| Compound | Case | Method | Remark | Result |
|---|---|---|---|---|
| hydrogen-passivated Si0.5Ge0.5(100)-2×1 surface with a single H bonded to every dimer atom | etch step (*GeH)(*Si)2SiH + H2O(g) → (*Si)2SiH(OH) + *GeH2 (H2O breaking the Si-Ge dimer bond), reacting Si initially bonded to H (1.49 Å), Si (2.35 Å), Si (2.36 Å) and Ge (2.46 Å), breaking the 2.46 Å bond, cell area 1.22 nm² | r2SCAN+rVV10 | one random arrangement of the alloy | zero-point energy correction to the barrier relative to the adsorbed reactant 0.01 eV; ΔZPE (separated reactants → TS) 0.05 eV; vibrational zero-point correction to ΔE_ads of the unreacted molecule 0.04 eV; ΔE_ZPE for forming the product from the separated reactants -0.01 eV |
| AlN(10-10) surface terminated by one NH2 per top-layer Al and one H per top-layer N | reaction N-AlMe(OiPr)* + H → N-Al(OiPr)* + CH4 (ligand's removal by a hydrogen atom; following N-H* + AlMe2(OiPr) → N-AlMe(OiPr)* + CH4; the grafted Al is bonded to one N and one NH2 of the surface), lateral cell area of 0.93 nm² | r2SCAN+rVV10 | - | ZPE correction to the activation barrier, relative to the adsorbed state 0.02 eV; ZPE(TS) − ZPE(separated reactants) 0.10 eV; zero-point vibrational contribution to ΔE_ads in the pre-reaction state 0.08 eV; zero-point vibrational energy (ZPVE) correction to the reaction energy between separated reactants and separated products 0.23 eV |